Computed values

Calculations on the gas-phase reaction of CpRu(CO)2Et with GeH4 to give CpRu(CO)2H and GeH3CH2CH3 with transition-state theory with Eckart tunneling on ωB97M-V//ωB97X-D3(BJ) (remark: not checked against measurements; part of the path wasn't followed, so the barrier may be higher) yield a log10 of the reaction probability per collision (100 °C, high-pressure limit) of -31.7, a log10 of the reaction probability per collision (200 °C, high-pressure limit) of -25.8, a log10 of the reaction probability per collision (300 °C, high-pressure limit) of -22.0 and a log10 of the reaction probability per collision (400 °C, high-pressure limit) of -19.3.
With transition-state theory with Eckart tunneling on ωB97M-V//ωB97X-D3(BJ), we obtain for the gas-phase reaction of TaI5 with (CH3)3CNH2 to form Ta((CH3)3CNH)I4 by proton transfer and HI elimination (remark: this method missed its lab check on rates) a log10 of the reaction probability per collision (100 °C, high-pressure limit) of -11.3, a log10 of the reaction probability per collision (200 °C, high-pressure limit) of -10.3, a log10 of the reaction probability per collision (300 °C, high-pressure limit) of -9.6 and a log10 of the reaction probability per collision (400 °C, high-pressure limit) of -9.1.
Calculations on the reaction of GaH(C2H5)2 with H2 to form GaH2(C2H5) and C2H6 in the gas phase with transition-state theory with Eckart tunneling on ωB97M-V//ωB97X-D3(BJ) (remark: this method missed its lab check on rates) yield a log10 of the reaction probability per collision (100 °C, high-pressure limit) of -21.0, a log10 of the reaction probability per collision (200 °C, high-pressure limit) of -17.5, a log10 of the reaction probability per collision (300 °C, high-pressure limit) of -15.1 and a log10 of the reaction probability per collision (400 °C, high-pressure limit) of -13.5.
With transition-state theory with Eckart tunneling on ωB97M-V//ωB97X-D3(BJ), we obtain for the reaction of Sn(CH3)2F2 with HF to form Sn(CH3)F3 and CH4 in the gas phase (remark: this method missed its lab check on rates) a log10 of the reaction probability per collision (100 °C, high-pressure limit) of -17.2, a log10 of the reaction probability per collision (200 °C, high-pressure limit) of -14.5, a log10 of the reaction probability per collision (300 °C, high-pressure limit) of -12.6 and a log10 of the reaction probability per collision (400 °C, high-pressure limit) of -11.3.
With transition-state theory with Eckart tunneling on ωB97M-V//ωB97X-D3(BJ), we obtain for the Ir(Me-amd)(CO)2 + SiH2Cl2 → Ir(Me-amd)(SiH2Cl)Cl(CO)2 oxidative addition in the gas phase (Me-amd: N,N'-dimethylacetamidinate) (remark: this method missed its lab check on rates; may be far slower at low pressure) a log10 of the reaction probability per collision (100 °C, high-pressure limit) of -16.2, a log10 of the reaction probability per collision (200 °C, high-pressure limit) of -14.2, a log10 of the reaction probability per collision (300 °C, high-pressure limit) of -12.8 and a log10 of the reaction probability per collision (400 °C, high-pressure limit) of -11.8.
Calculations on the reaction of ZrCl4 with CH3CH2OH to form Zr(CH3CH2O)Cl3 and HCl in the gas phase with transition-state theory with Eckart tunneling on ωB97M-V//ωB97X-D3(BJ) (remark: this method missed its lab check on rates) yield a log10 of the reaction probability per collision (100 °C, high-pressure limit) of -4.3, a log10 of the reaction probability per collision (200 °C, high-pressure limit) of -4.5, a log10 of the reaction probability per collision (300 °C, high-pressure limit) of -4.5 and a log10 of the reaction probability per collision (400 °C, high-pressure limit) of -4.6.
Calculations on the gas-phase protolysis of cyclopentadienylindium(I) with CH3CH2OH to In(CH3CH2O) + CpH with transition-state theory with Eckart tunneling on ωB97M-V//ωB97X-D3(BJ) (remark: this method missed its lab check on rates) yield a log10 of the reaction probability per collision (100 °C, high-pressure limit) of -13.5, a log10 of the reaction probability per collision (200 °C, high-pressure limit) of -11.7, a log10 of the reaction probability per collision (300 °C, high-pressure limit) of -10.5 and a log10 of the reaction probability per collision (400 °C, high-pressure limit) of -9.6.
Calculations on the gas-phase reaction of platinum acetylacetonate, Pt(acac)2, with atomic chlorine to form Pt(CH3C(O)CHC(CH2)O)(acac) and HCl (acac: acetylacetonate) with transition-state theory with Eckart tunneling on ωB97M-V//ωB97X-D3(BJ) (remark: not checked against measurements) yield a log10 of the reaction probability per collision (100 °C, high-pressure limit) of -1.3, a log10 of the reaction probability per collision (200 °C, high-pressure limit) of -1.5, a log10 of the reaction probability per collision (300 °C, high-pressure limit) of -1.6 and a log10 of the reaction probability per collision (400 °C, high-pressure limit) of -1.6.